Simulation summary

a-SiBCN containing 8 at.% H (Si28B24N54C8H10 cell), one Ar atom, most stable site in a single supercell, center 3.13 Å from the nearest unperturbed host atom, shortest guest–host distance d(Ar–H) = 3.15 Å
functional: r2SCAN+rVV10
remark: not checked against measurements; the glass is a bond-switching model; bonds of the glass change; counted from a lower form of the glass
incorporation energy relative to the isolated gas species (negative if bound): -0.29 eV
ZPE term in the dissolution energy: 0.01 eV

an extra Mg atom in amorphous SiOₓ with x = 1.5, charge +2, Fermi level at mid-gap, mean over cells' lowest sites
functional: HSE06 on r2SCAN geometries
remark: not checked against measurements; the glass is a bond-switching model; the glass settled further in some cells
insertion energy relative to an isolated Mg atom: 0.18 eV